| Formula | Symmetry | Theory | net magnetization [μB/atom] |
|---|---|---|---|
| F4NaTa | P21/c, No. 14 | r2SCAN+rVV10 | 0.0 |